First-principles data

LaNbB₄ (P6/mmm, #191) was studied in DFT (LDA), where its cell volume per atom equals 10.8 Å3/atom.
Within MACE-MPA-0 (machine-learned potential), InAlSb2 (Cm) is found to have a cell volume per atom of 26.4 Å3/atom.